{"compound": "Co(iPr-amd)2 adsorbed on Si-terminated CoSi2(111) precovered with 4.0 I per nm²", "system": "1.49 nm² cell, iPr-amd: N,N'-diisopropylacetamidinate", "method": "rev-vdW-DF2", "longest cobalt-carbon bond length in the adsorbate [Å]": 2.37, "d_max(C-C) within the adsorbate [Å]": 1.54, "longest cobalt-nitrogen bond length in the adsorbate [Å]": 1.91, "longest carbon-nitrogen bond length in the adsorbate [Å]": 1.46}